{"formula": "SrAg2Se2", "sg": "P-3m1", "xc": "r2SCAN+rVV10", "energy offset between the first and second valence bands [eV]": 0.00}
{"formula": "NaMg2V3O10", "sg": "P-1", "xc": "r²SCAN", "energy offset between the first and second valence bands [eV]": 0.17}
{"formula": "Hf3O3N2", "sg": "Cmc21", "xc": "r²SCAN", "energy offset between the first and second valence bands [eV]": 0.15}
{"formula": "CeAg8Se6", "sg": "R-3", "xc": "r²SCAN", "energy offset between the first and second valence bands [eV]": 0.00}
{"formula": "PtP2Br8", "sg": "C2/m", "xc": "r2SCAN+rVV10", "energy offset between the first and second valence bands [eV]": 0.22}
{"formula": "NaAuC2", "sg": "P4/mmm", "xc": "r²SCAN", "energy offset between the first and second valence bands [eV]": 0.00}
{"formula": "KAlP", "sg": "C2/m", "xc": "r²SCAN", "energy offset between the first and second valence bands [eV]": 1.16}
{"formula": "C22H20F12HgN4P2", "sg": "P-1", "xc": "r2SCAN+rVV10", "energy offset between the first and second valence bands [eV]": 0.19}
{"formula": "BaSe2S", "sg": "P-421m", "xc": "r2SCAN+rVV10", "energy offset between the first and second valence bands [eV]": 0.00}
{"formula": "C8H10N6O2", "sg": "P21/c", "xc": "r2SCAN+rVV10", "energy offset between the first and second valence bands [eV]": 0.00}
{"formula": "BaMg2As2", "sg": "Fddd", "xc": "r2SCAN+rVV10", "energy offset between the first and second valence bands [eV]": 0.00}
{"formula": "SrHf7O15", "sg": "P-1", "xc": "r²SCAN", "energy offset between the first and second valence bands [eV]": 0.07}
{"formula": "pyrochlore lutetium stannate", "xc": "r²SCAN", "energy offset between the first and second valence bands [eV]": 0.00}
{"formula": "Cs3LaBi2O6", "sg": "P-3m1", "xc": "r2SCAN+rVV10", "energy offset between the first and second valence bands [eV]": 0.11}
{"formula": "RbSc(SeO4)2", "sg": "P-3", "xc": "r²SCAN", "energy offset between the first and second valence bands [eV]": 0.00}
{"formula": "CaBiInCl6", "sg": "P-31c", "xc": "r2SCAN+rVV10", "energy offset between the first and second valence bands [eV]": 0.02}
{"formula": "C8H12O4S", "sg": "P21", "xc": "r2SCAN+rVV10", "energy offset between the first and second valence bands [eV]": 0.00}
{"formula": "Ag3SF", "sg": "P21/c", "xc": "r²SCAN", "energy offset between the first and second valence bands [eV]": 0.22}
{"formula": "Cs3CdCl5", "sg": "I4/mcm", "xc": "r2SCAN+rVV10", "energy offset between the first and second valence bands [eV]": 0.00}
{"formula": "SmBiO2Br2", "sg": "P4mm", "xc": "r2SCAN+rVV10", "energy offset between the first and second valence bands [eV]": 0.41}
{"formula": "Ba11P10", "sg": "Immm", "xc": "r2SCAN+rVV10", "energy offset between the first and second valence bands [eV]": 0.00}
{"formula": "Cs3TaS4", "sg": "Pnma", "xc": "r2SCAN+rVV10", "energy offset between the first and second valence bands [eV]": 0.00}
{"formula": "bismuth octaborate", "sg": "P21", "xc": "r²SCAN", "energy offset between the first and second valence bands [eV]": 0.00}
{"formula": "HgSiSe3", "sg": "P-1", "xc": "r2SCAN+rVV10", "energy offset between the first and second valence bands [eV]": 0.31}